Calculated properties

r2SCAN+rVV10 gives melt-quenched amorphous Hf0.51Zr0.29Lu0.12Ti0.08Ox (remark: a learned potential made the glass) a density ρ of 7.86 g/cm3.

r2SCAN+rVV10 gives melt-quenched amorphous Sb–Se (58 at.% Sb and 42 at.% Se) (remark: a learned potential made the glass) a density ρ of 5.621 g/cm3, an E-modulus of 25.342 GPa, an average atomic coordination of 2.753, a mean bond distance of 2.747 Å and a ΔEf of -0.079 eV per atom.

r2SCAN+rVV10 predicts that amorphous Ge37Te39Se24 (remark: a learned potential made the glass) has a density ρ of 5.022 g/cm3, an E-modulus of 21.892 GPa, an average atomic coordination of 2.760, a mean bond distance of 2.561 Å and a ΔEf of -0.038 eV per atom.

r2SCAN+rVV10 predicts that melt-quenched amorphous La0.64Hf0.3Zr0.06Ox (remark: a learned potential made the glass) has a density ρ of 7.134 g/cm3, an E-modulus of 98.759 GPa, a mean cationic coordination number ⟨CN⟩ of 6.607, a mean bond distance of 2.358 Å and a ΔEf of -3.743 eV per atom.

r2SCAN+rVV10 gives amorphous B52Si48 oxynitride with 41% N (remark: a learned potential made the glass) a density ρ of 2.301 g/cm3, an E-modulus of 97.566 GPa, a mean cationic coordination number ⟨CN⟩ of 3.416, a mean bond distance of 1.560 Å and a ΔEf of -1.933 eV per atom.

r2SCAN meta-GGA predicts that a-Fe–Si–B (67 at.% Fe, 9 at.% Si and 24 at.% B) (remark: a learned potential made the glass) has a density ρ of 6.92 g/cm3.

r2SCAN+rVV10 predicts that melt-quenched amorphous In0.54Sn0.4Si0.06Ox (remark: a learned potential made the glass) has a density ρ of 6.53 g/cm3.

a learned potential gives melt-quenched amorphous silicon magnesium oxynitride (Si0.92Mg0.08O1.373N0.365) a density ρ of 2.467 g/cm3, an atom density of 74.138 atoms/nm³ and a mean cationic coordination number of 4.042.

a learned potential predicts that melt-quenched amorphous lanthanum silicon oxynitride (La0.61Si0.39O1.09N0.403) has a density ρ of 5.206 g/cm3, an atom density of 65.809 atoms/nm³ and a mean cationic coordination number of 5.838.

r2SCAN+rVV10 gives melt-quenched amorphous aluminum boron oxynitride (Al0.55B0.45O1.072N0.285) (remark: a learned potential made the glass) a density ρ of 2.708 g/cm3, an E-modulus of 123.756 GPa, a mean cationic coordination number ⟨CN⟩ of 3.853, a mean bond distance of 1.679 Å and a ΔEf of -2.479 eV per atom.

r2SCAN+rVV10 predicts that melt-quenched amorphous As–Sb–Se (28 at.% As, 36 at.% Sb and 36 at.% Se) (remark: a learned potential made the glass) has a density ρ of 5.31 g/cm3.

r2SCAN+rVV10 predicts that melt-quenched amorphous hafnium aluminum silicon oxynitride (Hf0.56Al0.35Si0.09O1.111N0.476) (remark: a learned potential made the glass) has a density ρ of 7.36 g/cm3.